DFT results

We ran LDA on CdNa$_2$Se$_2$O$_6$ (R-3m, #166) and found that its mass density is 4.447 g cm⁻³, its mean distance to the closest neighbouring atom is 1.876 Å, its cell length a is 5.540 Å, its length of lattice vector c is 17.38 Å and its average distance from the Na site to its 9 nearest neighbors is 2.754 Å. We ran PBE on Mg2TiGeO6 (R3) and found that its mass density is 4.274 g cm⁻³, its mean distance to the closest neighbouring atom is 1.918 Å, its cell length a is 5.063 Å, its length of lattice vector c is 13.92 Å and its average distance from the Ti site to its 6 nearest neighbors is 1.994 Å. Experimentally, Bi2SeTe2 (kawazulite, R-3m) has a density of 7.5 g/cm³. When Bi$_2$SeTe$_2$ (R3m, #160) is calculated with r²SCAN+D3(BJ), the mass density is 7.628 g cm⁻³, the mean distance to the closest neighbouring atom is 3.018 Å, the cell length a is 4.316 Å, the length of lattice vector c is 30.45 Å and the minimum distance from Bi to any other atom is 2.892 Å. In experiments on Ge2As2Te5 (trigonal, P-3m1), the density is 6.3 g/cm³ (X-ray density). When Ge$_2$As$_2$Te$_5$ (P3m1, #156) (P3m1 ordering, 14% unlike pairs) is calculated with rev-vdW-DF2, the mass density is 6.214 g cm⁻³, the mean distance to the closest neighbouring atom is 2.865 Å, the cell length a is 4.152 Å and the length of lattice vector c is 33.40 Å. Measurements on unstrained Ag2O (Pn-3m) find a density of 7.143 g/cm³. We ran PBEsol on cuprite-type Ag$_2$O (-1% (001) biaxial strain) and found that its mass density is 7.399 g cm⁻³, its mean distance to the closest neighbouring atom is 2.037 Å, its minimum first-shell coordination distance d$_{min}$ of O is 2.037 Å, its largest O–ligand distance in the first coordination shell is 2.037 Å and its out-of-plane strain ε$_⊥$ for the (001) orientation is 1.971 %. We ran PBE+D3(BJ) on WTiSe4 (P-6m2) and found that its mass density is 7.442 g cm⁻³, its mean distance to the closest neighbouring atom is 2.542 Å, its cell length a is 3.352 Å, its length of lattice vector c is 12.56 Å and its average distance from the Ti site to its 6 nearest neighbors is 2.537 Å. When ScIn2AlO6 (R3) is calculated with PBE, the mass density is 5.646 g cm⁻³, the mean distance to the closest neighbouring atom is 2.006 Å, the cell length a is 5.331 Å, the length of lattice vector c is 14.25 Å and the average distance from the In site to its 6 nearest neighbors is 2.223 Å. We ran PBE on SrNaIn2 (Fm-3m) (-0.8% uniaxial strain along [110]) and found that its mass density is 4.626 g cm⁻³, its mean distance to the closest neighbouring atom is 3.403 Å, its minimum first-shell coordination distance d$_{min}$ of In is 3.401 Å, its largest In–ligand distance in the first coordination shell is 3.421 Å and its average Poisson strain is 0.284 %. We ran r2SCAN on lanthanum yttrium titanium oxide (LaYTi$_2$O$_6$) (P4/mmm, #123) and found that its mass density is 5.876 g cm⁻³, its mean distance to the closest neighbouring atom is 2.100 Å, its cell length a is 3.901 Å, its length of lattice vector c is 7.792 Å and its average distance from the Ti site to its 6 nearest neighbors is 1.950 Å. When cobalt platinum silicide (CoPt$_2$Si$_6$) (Immm, #71) is calculated with PBE, the mass density is 7.518 g cm⁻³, the mean distance to the closest neighbouring atom is 2.373 Å, the cell length a is 3.949 Å, the unit-cell parameter b is 5.784 Å, the length of lattice vector c is 11.94 Å and the average distance from the Pt site to its 8 nearest neighbors is 2.512 Å. We ran r2SCAN on LiPt7 (Fm-3m) (+1.6% uniaxial strain along [110]) and found that its mass density is 19.12 g cm⁻³, its mean distance to the closest neighbouring atom is 2.750 Å, its minimum first-shell coordination distance d$_{min}$ of Li is 2.750 Å, its largest Li–ligand distance in the first coordination shell is 2.802 Å and its average Poisson strain is -0.546 %. We ran PBEsol on zinc-blende SiGe (F-43m) (-1.5% biaxial strain in the (001) plane) and found that its mass density is 4.013 g cm⁻³, its mean distance to the closest neighbouring atom is 2.384 Å, its minimum first-shell coordination distance d$_{min}$ of Si is 2.384 Å, its largest Si–ligand distance in the first coordination shell is 2.384 Å and its out-of-plane strain ε$_⊥$ for the (001) orientation is 1.128 %. When magnesium cadmium tungsten oxide (MgCdW$_2$O$_6$) (Pmn2$_1$, #31) is calculated with PBEsol, the mass density is 9.216 g cm⁻³, the mean distance to the closest neighbouring atom is 2.022 Å, the cell length a is 7.204 Å, the unit-cell parameter b is 5.430 Å, the length of lattice vector c is 5.531 Å and the average distance from the W site to its 6 nearest neighbors is 2.016 Å. When TiZnCu2S4 (I-4, tetragonal) is calculated with PBE, the mass density is 3.970 g cm⁻³, the mean distance to the closest neighbouring atom is 2.315 Å, the cell length a is 5.363 Å, the length of lattice vector c is 10.72 Å and the average distance from the Ti site to its 4 nearest neighbors is 2.308 Å. When NbSiC2 (P3m1) is calculated with PBEsol, the mass density is 4.978 g cm⁻³, the mean distance to the closest neighbouring atom is 1.956 Å, the cell length a is 3.188 Å, the length of lattice vector c is 16.49 Å and the average distance from the Nb site to its 4 nearest neighbors is 2.066 Å. We ran PBEsol on ZrPtSi (P4222) and found that its mass density is 9.145 g cm⁻³, its mean distance to the closest neighbouring atom is 2.616 Å, its cell length a is 6.150 Å and its length of lattice vector c is 6.038 Å.